DFT results

Crystal, Symmetry, Case, measured, Method, Remark, Result
U2Cu4As5, I4/mmm, "(101) surface, 11.7 Å film", -, LDA, -, work function 4.46 eV
PtSn3S3Se5, P3m1, "substitutional bismuth impurity at the platinum site, 1 in every 4 substituted", -, DD-PBE0, doubtful, calculated maximum bandgap in the neighbourhood of the Fermi energy 0.372 eV; M_tot per cell 0.500 μ_B; highest spin moment of any atom 0.056 μ_B
Al2Pt3(10-11) slab, P6_3/mmc, 8.8 Å thick film, -, r2SCAN, -, work function 4.84 eV
A15 SnNb3, -, "substitutional silver impurity at the tin site, 1 in every 8 substituted", -, SCAN+rVV10, -, DOS near E_F (about ±0.4 eV) 1.089 states/eV per atom
L21 SnCo2Mn, -, "substitutional nickel impurity at the cobalt site, 1 in every 16 substituted", -, PBEsol, "doubtful: the average over energy may be far from the value at the Fermi level itself, and can even change the other way", spin polarisation near the Fermi level 33.29 %
AgYLaCa, P4mm, -, -, PBEsol, -, E_form -0.12 eV atom⁻¹
InIrO4, P2/c, -, -, SCAN+rVV10, -, DOS near E_F (about ±0.4 eV) 0.683 states/eV per atom
Zn5YMg7, Cm, "neutral zinc-on-magnesium antisite (next to 7 Mg, 1 Y and 6 Zn), 26-atom supercell", -, PBEsol, -, DOS near E_F (about ±0.4 eV) 0.334 states/eV per atom
Mg2Cd2HgTe5, Imm2, -, -, PBEsol, -, E_form -0.50 eV atom⁻¹
Ga3Zn4CuLa2, P-4m2, "neutral gallium-site vacancy (4-fold site), 30-atom supercell", -, HSE06, -, DOS near E_F (about ±0.4 eV) 0.414 states/eV per atom
Sn2NaKCl6, R3, -, -, HSEsol, -, calculated maximum bandgap in the neighbourhood of the Fermi energy 3.259 eV; calculated HOMO-LUMO gap 3.259 eV
Al2CuAg3(110) slab, P4mm, 8.6 Å thick film, -, r2SCAN, -, mean nearest-neighbour (NN) spacing 2.632 Å; film thickness t from the outermost nuclear positions 6.413 Å; shortest interatomic contact 2.424 Å
Sc6PAs5, C2/m, -, -, PBEsol, -, Debye temperature from elastic wave velocities 427.8 K
In5Co2Zr2Hf2, P2/m, "neutral interstitial zirconium, 33-atom supercell", -, HSE12, -, DOS near E_F (about ±0.4 eV) 0.344 states/eV per atom
SnY8Sb3Te4, R-3m, -, -, MACE-MPA-0 (machine-learned potential), -, bulk elastic modulus 55 GPa
Tl2CdGeS4, I-42m, "(001) surface, 13.0 Å film", -, r2SCAN, -, mean nearest-neighbour (NN) spacing 2.497 Å; film thickness t from the outermost nuclear positions 12.61 Å; shortest interatomic contact 2.188 Å
chalcopyrite ZnSiP2, -, "substitutional germanium impurity at the silicon site, 1 in every 8 substituted", "undoped ZnSiP2 (chalcopyrite, I-42d): band gap 2.07 eV", r²SCAN+SOC, -, calculated maximum bandgap in the neighbourhood of the Fermi energy 1.549 eV; calculated HOMO-LUMO gap 1.549 eV
YFeF6, Fm-3m, "(001) surface, 12.3 Å film", -, LDA, doubtful: it includes the strain energy of another functional's geometry, surface energy σ 0.66 J/m2
ZnSr2Ba, C2/m, "neutral barium-site vacancy, 32-site supercell, all Δμ = 0 relative to the elemental phases", -, r2SCAN, -, E_form 1.64 eV
Na4Al2Sc2Te3Se5, Cm, -, -, revTPSS, -, electron effective mass 0.36 m_0
AlPd2, Pnma, "substitutional gallium impurity at the palladium site (site 2 of 2), 1 in every 16 substituted", -, optB88-vdW, doubtful: it includes the strain energy of another functional's geometry, substitution energy 0.55 eV
Ga2AlAsSe3, Cm, "(010) surface, 9.7 Å film", -, WC, doubtful: the cell's symmetry or starting geometry may have kept it from a lower structure, IP 5.22 eV
SiAs2, -, "neutral silicon-site vacancy (site 1 of 2) in a sheet, 48-site supercell, μ_As at the As-rich limit", -, r²SCAN+rVV10, doubtful: it includes the strain energy of another functional's geometry, E_form 2.59 eV
CaBaAs2, P-6m2, -, -, HSE06, -, cell volume per atom 31.5 A^3/atom